## fcc Rh(210) with a flat, clean surface, primitive surface cell
LAK + Boltzmann transport results
remark: the same calculation in r2SCAN missed its lab check
diffuseness 1 - p of electron scattering (share of drift momentum lost, 0 if specular): 0.902
added resistivity times thickness per surface of a thick film (averaged over current directions): 5.64 μΩ cm nm
added resistivity times thickness per surface of a thick film (current along [001]): 6.08 μΩ cm nm
added resistivity times thickness per surface of a thick film (current along [1-20]): 5.19 μΩ cm nm
diffuseness 1 - p of electron scattering (share of drift momentum lost, 0 if specular) (before relaxation): 0.897
added resistivity times thickness per surface of a thick film (if it were fully diffuse): 6.25 μΩ cm nm

## low-density a-InGaZnO4 model with ρ = 4.75 g·cm⁻³, O atom (bonded to 2 In, 1 Ga and 1 Zn at 1.95 to 2.29 Å), melt-quench model no. 4, without defects
HSE06 on r²SCAN geometries results
remark: such values missed their lab check; a learned potential made the glass
quadrupole coupling C_Q of ¹⁷O: 3.27 MHz

## clean Si0.75Ge0.25(001)-(2×1) surface, pseudomorphically strained to Si (−1.0% strain), reaction Si2H6(g) → Si2H5* + H* (dissociative adsorption) at the two atoms of one dimer (bare Si and bare Si), 2.36 nm² simulation cell
RPBE//r²SCAN+rVV10 results
remark: r2SCAN+rVV10 missed its lab check on barriers; one random arrangement of the alloy
activation barrier (from the adsorbed state): 0.15 eV
transition-state energy (relative to the separated reactants): 0.36 eV
reverse barrier: 1.86 eV
overall barrier (largest rise from any state to a later one): 0.36 eV

## zinc-blende InP (space group F-43m), O_{P}, q = +1, defect density 1×10²⁰ cm⁻³, without phonon-carrier scattering
r²SCAN + T-matrix and Boltzmann transport results
remark: this method missed its lab check on dopants that give free carriers; the defect's scattering is probably a little low; the change in the bonds probably reaches beyond the atoms calculated
lattice thermal conductivity at 200 K: 61.0 W/(m K)
lattice thermal conductivity at 400 K: 30.8 W/(m K)
lattice thermal conductivity at 600 K: 19.4 W/(m K)

## aqueous oxidation of the Si-H bond of Si(SiH3)2F-H (a cluster model of silicon) by H2O2 with HF, 3 more explicit waters, c(etchant) = 1 mol/L, etchant preassembled, oxidation in one step
r²SCAN-D4/SMD//B3LYP-D4 results
remark: this method missed its lab check
Gibbs energy of the reactant complex relative to the separated reactants (25 °C): 22.4 kJ/mol
Gibbs energy of the transition state relative to the separated reactants (Si-O forms, H-O forms, Si-H breaks, O-O breaks and 4 H transfers, 25 °C): 62.1 kJ/mol
Gibbs energy of the product complex relative to the separated reactants (25 °C): -425.9 kJ/mol

## a free-standing (101) film of 8 cation layers cut from polar orthorhombic (Pca21) Hf0.5Zr0.5O2, polar axis c, Hf and Zr in alternate planes, at +3% biaxial strain, with 1 × (OH⁻ added on the positive face and H⁺ added on the negative face) per 39 Å² cell
r²SCAN on r²SCAN+rVV10 geometries results
remark: not checked against measurements; includes the effect of the field from its faces' net charge
excess energy per surface area (mean of both faces, relative to the equally strained crystal and free H2O at 0 K): 1.238 J/m²
energy relative to the bulk monoclinic (P21/c) phase without strain and free H2O at 0 K: 483.6 meV per cation
energy change from the bare film (per pair of charges put on the faces, taking up H2O, negative if favorable): -2.513 eV

## O vacancy near the amorphous HfO2/amorphous InGaZnO4 interface, 0.0 Å into the amorphous HfO2 from interface 1, total charge +1, reaction: H in the O vacancy → the vacancy + H on a nearby anion
hybrid DFT (HSE06) results
remark: one path at one site in one model; an end point may not be fully relaxed; may include a change elsewhere in the stack; more than one step, with one saddle converged; not checked against measurements
reverse barrier: 1.38 eV

## TaSi2 (space group P6222), tantalum atoms randomly occupying silicon lattice sites, 5.8 defects per 100 lattice sites, i.e. 9% of the Si sublattice, static lattice, directionally averaged
r²SCAN + Kubo-Greenwood on PBEsol geometries results
remark: not checked against measurements
residual resistivity: 175 μΩ cm
residual resistivity per defect concentration: 30 μΩ cm per % of sites

## Al-doped Si (Fd-3m, 9.2×10²⁰ cm⁻³, 1.85 at.% substitutional Al), periodically repeated neutral dopants, lattice constants fixed at the undoped r2SCAN values, no SOC
LAK on r²SCAN geometries results
remark: not checked against measurements
theoretical band gap of the undoped host: 1.136 eV

## gaseous GeCl(OMe)⁻, doublet, anion of: chloro(methoxo)germanium
ωB97X-D3(BJ) results
zero-point energy: 1.143 eV
lowest harmonic wavenumber: 88 cm-1
highest harmonic wavenumber: 3042 cm-1

## gas-phase electron-impact dissociative ionization ZrOI2 + e⁻ → I⁺ + ZrOI + 2e⁻
B2GP-PLYP-D3(BJ)//ωB97X-D3(BJ) results
remark: not checked against measurements; includes a large, rough spin-orbit shift
thermochemical threshold energy at 0 K: 14.03 eV

## diamond cubic Si (space group Fd-3m), interstitial B, net spin 0 μB at charge +1 and 1 μB at charge 0
DD-r²SCAN results
remark: one charge is never the lowest (negative U); the carrier changes its orbital on the way; from an extrapolated curve; such barriers missed their lab check, and real ones can be far lower
classical capture barrier from the configuration-coordinate curves (electron capture at charge +1): 0.12 eV
Marcus capture barrier (electron capture at charge +1): 0.07 eV
Marcus capture barrier (hole capture at charge 0): 0.02 eV

## isolated system of one neutral aluminum atom and one neutral argon atom, zero of energy at infinitely separated atoms, lowest electronic state obtained
scalar-relativistic LDA results
remark: not checked against measurements
interaction energy (0.125 Å apart): 11690.7 eV
interaction energy (0.15 Å apart): 8542.3 eV
interaction energy (0.2 Å apart): 4943.1 eV
interaction energy (0.25 Å apart): 3105.0 eV
interaction energy (0.3 Å apart): 2096.7 eV
interaction energy (0.35 Å apart): 1509.6 eV

## gas-phase electron-impact dissociative ionization AsBr2 + e⁻ → Br⁺ + AsBr + 2e⁻
r²SCAN-D4//ωB97X-D3(BJ) results
remark: not checked against measurements
thermochemical threshold energy at 0 K: 14.52 eV

## β-Si3N4(0001) with OH and NH coverages of 6.0 and 6.0 nm⁻², etch step (*N)2(*NH)SiF + HCl(g) → (*N)2SiClF···*NH2 (HCl adding across the Si-N back bond (to *NH)), lateral cell size: 1.50 nm²
r²SCAN+rVV10 results
remark: the surface is metastable, as it has a lower form
zero-point correction to the activation barrier (from the adsorbed state): 0.12 eV
zero-point correction to the transition-state energy (relative to the separated reactants): 0.16 eV
zero-point correction to the adsorption energy before reaction: 0.04 eV
zero-point correction to the reaction energy (from the separated reactants to the product): 0.17 eV

## amorphous HfO2 with 6.7 OH per 100 Å² of surface, reaction O-H* + Hf(NMe2)4 → O-Hf(NMe2)3* + HNMe2 (Hf(NMe2)4 = tetrakis(dimethylamido)hafnium) at a full inhibitor layer of (dimethylamino)trimethylsilane (bound by SiMe3(NMe2) + H* → SiC3H9* + C2H7N; 2.5 per nm²), in-plane cell area 1.19 nm², pressure of the gas 10 Pa
transition-state theory on r²SCAN+rVV10 results
remark: not checked against measurements; a surface atom is drawn up, over an unknown barrier; one patch of a glass that a learned potential made; the top may be a constrained point on the way into the layer; with estimated vibrations
log10 of the reverse rate constant in s⁻¹ (250 °C): 5.5

## a shorted capacitor of wurtzite Al0.67Sc0.33N (0001) between Mo(110) electrodes, 8 cation planes thick, ordered alloy with zigzag chains of the rarer cation, bcc Mo strained to fit the film, abrupt single-domain model, with 1 N added for each outermost cation at its top interface
PBEsol with a finer k-mesh on r²SCAN+rVV10 geometries results
remark: not checked against measurements; an electrode reconstructed
energy difference between the polarities (polarized up minus down): -1.79 J/m²

## amorphous In-Ga-Zn-O (In:Ga:Zn = 2:1:2), O atom (bonded to 2 In, 1 Ga and 1 Zn; 2.27 Å from the defect) at interstitial H (charge +1; as a hydroxyl; nearest metals Ga at 2.3 Å, Zn at 2.4 Å, Ga at 2.5 Å, Ga at 2.9 Å and In at 3.3 Å)
DFT (r2SCAN) results
remark: such values missed their lab check; a learned potential made the glass; includes a lasting rearrangement of the glass
quadrupole coupling C_Q of ¹⁷O: -2.35 MHz
field-gradient asymmetry η: 0.41

## gas-phase dissociative ionization e⁻ + Ta(NtBu)F2 → TaF2 + NtBu⁺ (rearranged) + 2 e⁻
r²SCAN-D4//ωB97X-D3(BJ) results
remark: not checked against measurements; a ground state's spin is unsure
thermochemical threshold energy at 0 K: 11.78 eV

## rhombohedral LaAlO3 (space group R-3c), Cl_{O}, μi = μi(pure element) for every species
hybrid DFT (HSE06) results
remark: not checked against measurements
formation energy with Fermi level in mid gap: 4.24 eV
most stable charge with Fermi level in mid gap: 1 e
formation energy with Fermi level at valence band top (charge +1): 1.53 eV

## CH3CH2CH2CH adsorbed on Al-terminated Al3Ti(110)
rev-vdW-DF2 results
net Bader charge on the adsorbate: -1.47 e
work function change on adsorption (one adsorbate per 1.4 nm²): -0.17 eV
highest harmonic wavenumber of the adsorbate: 3000 cm-1

## Al(CH3)2ClF(ads) → Al(CH3)ClF(ads) + CH3(ads) on RuAl(100) with Al termination
rev-vdW-DF2 results
remark: this method puts whole depositions too far uphill
reaction energy (each species adsorbed separately): -0.11 eV

## vacant O site in amorphous In–Ga–Zn oxide (In:Ga:Zn = 1:2:1), S3 (171-atom structural model)
HSE06 (relaxed in HSE06) + transition-state theory with r²SCAN prefactors results
remark: a learned potential made the glass; not checked against measurements; the highest saddle's energy is only estimated; corrected for the glass's own relaxation
log10 of the defect's diffusivity in cm²/s (at 100 °C, Fermi level at the conduction band minimum, with trapping at charge 0): -23.1
log10 of the defect's diffusivity in cm²/s (at 200 °C, Fermi level at the conduction band minimum, with trapping at charge 0): -18.6
log10 of the defect's diffusivity in cm²/s (at 300 °C, Fermi level at the conduction band minimum, with trapping at charge 0): -15.8
log10 of the defect's diffusivity in cm²/s (at 400 °C, Fermi level at the conduction band minimum, with trapping at charge 0): -13.7

## gas-phase reaction In(hfac)3 → In(hfac)2 + hfac, hfac: hexafluoroacetylacetonato
PBE0-D3(BJ) results
remark: not checked against measurements
bond dissociation enthalpy at 298 K: 375.1 kJ/mol
reaction entropy at 298 K and 1 bar: 234 J/(mol K)